[r²SCAN] Ca₂In₂O₅(001) surface (space group No. 62): ionization energy = 5.60 eV
[rev-vdW-DF2] Cs₂Th₂As₃ (space group No. 187): interlayer sliding barrier = 0.00 meV Å⁻², sliding barrier ΔE_slide (larger value if there are two inequivalent gaps) = 0.00 meV Å⁻²
[r²SCAN] Ba₂Pt₃Ag₈Cd₆ (space group No. 166): mass per unit volume = 9.88 g cm⁻³, formation energy with respect to competing phases = 47 meV per atom, energy of cohesion = 2.94 eV atom⁻¹, Fermi-level density of states = 0.31 per eV per atom
[r²SCAN] spinel Y₂CdS₄ (space group No. 227): mass per unit volume = 3.90 g cm⁻³, formation energy with respect to competing phases = -2 meV per atom, energy of cohesion = 4.97 eV atom⁻¹; vs experimental value: density = 3.94 g/cm³ (spinel, calculated from X-ray cell)